{"compound": "InP(001)-(2×2), H-covered", "system": "neutral Bi atom on P's site, one H atom per surface dimer, 1.39 nm² supercell", "method": "ωB97M-V//r2SCAN+rVV10", "remark": "r2SCAN+rVV10 missed its lab check", "segregation energy from the ninth atomic layer to the top atomic layer (a covered site) (negative if favourable) [eV]": 0.00, "segregation energy from the ninth atomic layer to the top atomic layer (a threefold site next to one anion) (negative if favourable) [eV]": -1.14, "segregation energy from the ninth atomic layer to the third atomic layer (negative if favourable) [eV]": -0.64, "segregation energy from the ninth atomic layer to the fifth atomic layer (negative if favourable) [eV]": -0.05, "segregation energy from the ninth atomic layer to the seventh atomic layer (negative if favourable) [eV]": -0.14}
{"compound": "TiN(001)/a-HfO2/TiN(001) stack with 5.2 extra O atoms per nm²", "system": "Hf atom (bonded to 7 O at 2.07 to 2.24 Å and 1 N at 2.73 Å; bonded to the added O; 2.6 Å into the amorphous HfO2 from the electrode's outer plane) at interstitial O (1.8 Å into the amorphous HfO2 from the electrode's outer plane) in a stack", "method": "PBEsol ΔSCF on r2SCAN geometries", "remark": "atoms' shifts narrowly missed their lab check; one small model of the interface; the stack has a lower, rebuilt form; includes a wider rearrangement of the stack; atoms move off their sites; the frozen core made Hf's shifts 21% too large in test molecules", "Hf 4f chemical shift relative to the same atom in the absence of the defect [eV]": -0.15, "Hf 4f initial-state shift referenced to the same atom without the defect [eV]": -0.17, "final-state term of ΔEB(Hf 4f) relative to the same atom in the defect-free model [eV]": 0.02}
{"compound": "Al-substituted polar orthorhombic Hf0.5Zr0.5O2 with Al on 6.25% of cation sites and 1.56% of the O sites vacant to compensate it", "system": "(111) thin film, in-plane biaxial strain 0%, one Hf15Zr15Al2O63 quasirandom supercell, homogeneous ferroelectric switching with the path passing through the tetragonal polymorph", "method": "GGA-PBEsol", "remark": "not checked against measurements; the tetragonal structure is distorted", "ferroelectric switching barrier [meV per formula unit]": 47.9, "energy of the switched state relative to the initial state, with the dopant sites unchanged [meV per formula unit]": 33.4, "half the switched polarization along c [μC/cm2]": 44.3}
{"compound": "Al(CH3CH(CH2)CH3)3 adsorbed on Al/Ni-terminated NiAl(110) precovered with 7.3 CO per nm²", "system": "supercell area of 1.64 nm²", "method": "RPBE//rev-vdW-DF2", "remark": "the same calculation in rev-vdW-DF2 missed its lab check on clean surfaces; it may split as it lands", "E_ads (negative if bound) [eV]": 1.07}
{"compound": "amorphous InGaZnO4 (cooled at 3 K/ps)", "system": "O atom (bonded to 1 In, 1 Ga and 1 Zn; 2.87 Å from the defect) at an O vacancy (charge 0; the missing O was bonded to 2 In and 1 Zn; nearest metals Zn at 1.6 Å, In at 1.9 Å, In at 1.9 Å, Ga at 3.3 Å and Zn at 3.6 Å)", "method": "r2SCAN meta-GGA", "remark": "such values missed their lab check; a learned potential made the glass", "¹⁷O quadrupole coupling constant (C_Q) [MHz]": 4.38, "electric-field-gradient (EFG) asymmetry η": 0.77}
{"compound": "gas-phase reaction InH2F → InH + HF", "method": "ωB97M-V//PBE0-D3(BJ)", "remark": "not checked against measurements", "enthalpy change of the reaction at 298 K [kJ/mol]": 83.6, "Gibbs energy change on reaction at 298 K and 1 bar [kJ/mol]": 49, "Gibbs energy change on reaction at 500 K and 1 bar [kJ/mol]": 25, "Gibbs energy change on reaction at 700 K and 1 bar [kJ/mol]": 2}
{"compound": "amorphous indium gallium zinc oxide with an atomic ratio of In:Ga:Zn = 3:1:2", "system": "Ga atom (bonded to 4 O; 2.89 Å from the defect) at interstitial H (charge -1; as H on metal; nearest metals Zn at 1.7 Å, In at 2.0 Å, Ga at 2.9 Å, Zn at 2.9 Å and Zn at 3.2 Å)", "method": "r2SCAN meta-GGA", "remark": "such values missed their lab check; a learned potential made the glass; usually not the lowest form at this charge; the sign means little, as η is near 1", "C_Q(⁷¹Ga) [MHz]": -9.1, "electric-field-gradient (EFG) asymmetry η": 0.96}
{"compound": "β-Ga2O3 (space group C2/m) doped with 6.3×10²⁰ cm⁻³ W substituting for 1.67% of the Ga", "system": "periodically repeated neutral dopants, site with 6 O neighbors and point symmetry m, r2SCAN lattice constants of the pristine host, no SOC", "method": "TASK on r2SCAN geometries", "remark": "not checked against measurements", "computed mean energy of the lowest majority-spin impurity band in the gap (above the valence band edge) [eV]": 3.41, "computed bottom of the lowest majority-spin impurity band in the gap (above the valence band edge) [eV]": 3.41, "computed top of the lowest majority-spin impurity band in the gap (above the valence band edge) [eV]": 3.42, "occupation of the lowest majority-spin impurity-derived band between the VBM and CBM [%]": 100, "share on W of the lowest majority-spin impurity band in the gap [%]": 81, "share on W's neighbors of the lowest majority-spin impurity band in the gap [%]": 9}
{"compound": "homogeneous gas reaction in which RhH(CO)4 and AlCl3 swap ligands to yield RhCl(CO)4 and AlHCl2", "method": "ωB97X-D3(BJ)", "reacting Rh-H bond length in reactant 1 [Å]": 1.58, "Rh-H Mayer BO (reacting bond, reactant 1)": 0.78, "q(Rh) (Hirshfeld, reactant 1) [e]": 0.16, "length of the aluminum–chlorine bond that reacts in the second reactant [Å]": 2.07, "Mayer bond order of the second reactant's reacting aluminum–chlorine bond": 1.27, "Hirshfeld charge on Al in the second reactant [e]": 0.54}
{"compound": "amorphous silicon oxycarbide with 9% C and no H (modelled as Si42C10O64)", "system": "one H2 molecule, at one cell's bottleneck, in a ring of 12 Si, 1 C and 11 O atoms, centred 2.84 Å from the nearest atom of the undisturbed glass, closest contact H to O 2.49 Å", "method": "r2SCAN on r2SCAN+rVV10 geometries", "remark": "not checked against measurements; the glass is a bond-switching model", "ETS − E_gas for permeation (TS: highest point of the easiest path through the glass, gas: free-gas reference state) [eV]": 0.01, "energy barrier for diffusion along the easiest path through the glass (highest point minus lowest-energy site) [eV]": 0.05}
{"compound": "wurtzite GaN with Er on 4.17% of the cation sites", "system": "stress-free, one quasi-random Ga46Er2N48 cell", "method": "HSE06 hybrid DFT", "remark": "not checked against measurements", "unit-cell edge length a [Å]": 3.209, "c-axis length [Å]": 5.201}
{"compound": "interstitial Ru atom in amorphous hydrogenated silicon nitride, a-SiN:H, containing 20 at.% H", "system": "q = +4, midgap Fermi level, mean over the most stable site in each supercell", "method": "HSE06 on r2SCAN geometries", "remark": "not checked against measurements; the glass is a bond-switching model; charge or spin leaves the guest in some cells; an electronic state is unsure", "formation energy with μ_Ru set to the energy of an isolated Ru atom [eV]": 3.46}
{"compound": "the gas-phase dissociative electron attachment e⁻ + Te(tBu) → Te + tBu⁻", "method": "PBE0-D3(BJ)//ωB97X-D3(BJ)", "remark": "not checked against measurements", "thermodynamic energy threshold E_thr at 0 K [eV]": 2.19}
{"compound": "SrTiO3 in the perovskite structure with 1 H_i and 1 Ti-site Al per 8 f.u.", "system": "minimum-energy configuration among those sampled, fully optimized, P1 symmetry, a ≤ b ≤ c in pseudocubic notation, monodomain, clamped-cell response at 0 K", "method": "r2SCAN+rVV10 with PBEsol's Born charges and ε∞", "remark": "this method missed its lab check; a very soft mode makes the permittivity uncertain along one axis; functionals disagree over twofold along one direction; the cell is polar, so this may be a frozen ferroelectric's response; omits the quantum motion that keeps real SrTiO3 non-polar", "Tr(ε_static)/3": 254, "static dielectric tensor component εaa": 120, "b-axis static k value": 121, "static εr along c": 520}
{"compound": "O_i defect in amorphous In-Ga oxide, cation ratio In:Ga = 1:5", "system": "at a site where it rests at charge 0 as a peroxide ion, with O bonded to Ga at 1.96 Å, Ga at 1.98 Å, and O bonded to In at 2.06 Å, In at 2.26 Å, Fermi level at the conduction band minimum, against ½O2", "method": "DD-PBE0", "remark": "a learned potential made the glass; not checked against measurements, and a related check on crystals missed; a single hole may be bound too weakly; one site in one model", "defect formation energy E^f[X^q] for q = -1 [eV]": -0.39}
{"compound": "surface step Al(CH3)2BrCl* + TiBr3* → Ti(CH3)Br3* + Al(CH3)BrCl* on the aluminum-terminated (110) face of Al3Ti", "method": "harmonic transition-state theory on RPBE//rev-vdW-DF2", "remark": "the program warned about an electronic state; the saddle is only one stage's, and another may be higher; DFT didn't follow the whole path", "log10(kf/s⁻¹) at 200 °C, per site at unit coverages": -0.4, "log10(kf/s⁻¹) at 300 °C, per site at unit coverages": 1.7, "log10(kf/s⁻¹) at 400 °C, per site at unit coverages": 3.2}
{"compound": "amorphous Ta36Al24N40 (a-Ta36Al24N40)", "system": "melt-and-quench method", "method": "r2SCAN on PBEsol geometries", "remark": "a learned potential made the glass", "g(EF) [states/(eV atom)]": 0.30}
{"compound": "Cr adatom on a free-standing 1H-WSe2 monolayer with a nearest-neighbour Se divacancy in the top layer", "method": "RPBE on r2SCAN+rVV10 geometries", "remark": "the same calculation in r2SCAN+rVV10 missed its lab check", "−ΔE_ads at the most stable site, relative to the free atom [eV]": 2.26, "energy of the transition state for crossing the sheet, with the free atom as zero [eV]": 0.48, "energy at the most stable site relative to an adatom on the pristine sheet [eV]": -1.85, "ETS for penetration vs. adatom on the pristine sheet [eV]": 0.88}
{"compound": "the gas-phase dissociative ionization e⁻ + SnF2(OH) → SnF(OH)⁺ + F + 2 e⁻", "method": "B2GP-PLYP-D3(BJ)//ωB97X-D3(BJ)", "remark": "not checked against measurements", "thermodynamic energy threshold E_thr at 0 K [eV]": 12.88}
{"compound": "scandium-doped wurtzite GaN (41.7% of cation sites) with dopants filling consecutive basal planes in turn", "system": "homogeneous ferroelectric switching via the layered hexagonal (h-BN-like) state, Ga28Sc20N48 supercell, zero external stress", "method": "r2SCAN+rVV10", "volume per cation at the transition state [Å³]": 23.91, "c/a ratio at the saddle point": 1.281, "computed Eg (at the transition state) [eV]": 2.20}
{"compound": "gas-phase reaction SeH(OEt) → SeH + OEt", "method": "a collision-limit estimate on CCSD(T)//PBE0-D3(BJ)", "remark": "not checked against measurements", "common logarithm of an upper bound on the high-pressure-limit rate constant in s⁻¹ at 200 °C": -6.0, "common logarithm of an upper bound on the high-pressure-limit rate constant in s⁻¹ at 300 °C": -1.8, "common logarithm of an upper bound on the high-pressure-limit rate constant in s⁻¹ at 400 °C": 1.1}
{"compound": "Na2Si2O5 (amorphous)", "system": "reaction Na-O + H2O → Na-OH + H-O of one molecule with one Na-O bond, at one typical 2.23 Å bond of the attacked NaO5 unit, leaving-group O attached to 1 Si and 3 Na, its other bonds at 97°, 97° and 134° to this one", "method": "PBE0-D3(BJ) on r2SCAN+rVV10 geometries", "remark": "not checked against measurements; a learned potential made the glass; other bonds change too; the search is unsure in glasses with a metal", "reactant complex energy with respect to the isolated molecule and the empty glass [eV]": -0.99}
{"compound": "HfO2(-111) (monoclinic, clean surface)", "system": "ordered monolayer of the phosphonic acid C11H25O3P (R-PO(OH)2 → RPO3H* + H*, R = undecyl, H* on a surface anion)", "method": "BEEF-vdW on rev-vdW-DF2 geometries", "remark": "not checked against measurements; a small difference, which magnifies errors; at one density or more, a proton has passed between the heads, so the equation gives their average form; at one density or more, protons moved, so the layer isn't quite the equation's product", "energy change per molecule added on taking the packing density from 2.29 to 4.58 per nm² (negative if energy is released) [eV]": -1.4}
{"compound": "adlayer of carbon atoms on the Ni/Si-terminated NiSi(010) slab (bulk lattice parameters b < a < c)", "system": "supercell area of 1.16 nm²", "method": "optB88-vdW//rev-vdW-DF2", "remark": "not checked against measurements", "ΔEf per adsorbate at 0.9 nm^-2 vs. CH4(g) and H2(g), mean [eV]": 1.79, "ΔEf per adsorbate at 3.5 nm^-2 vs. CH4(g) and H2(g), mean [eV]": 1.80, "ΔEf per adsorbate at 5.2 nm^-2 vs. CH4(g) and H2(g), mean [eV]": 2.01, "ΔEf per adsorbate at 6.9 nm^-2 vs. CH4(g) and H2(g), mean [eV]": 2.12}